Simulation summary

transition-state theory on r2SCAN+rVV10 run on individual Cu adatom on Al(111) at +1.5% (tensile) in-plane biaxial strain (remark: not checked against measurements; the prefactor is assumed, and may be tenfold off) finished: rate per path of exchange with a surface atom (25 °C) = 29000 s⁻¹, rate per path of exchange with a surface atom (100 °C) = 1.2e+06 s⁻¹, rate per path of exchange with a surface atom (250 °C) = 8e+07 s⁻¹, rate per path of exchange with a surface atom (400 °C) = 8.2e+08 s⁻¹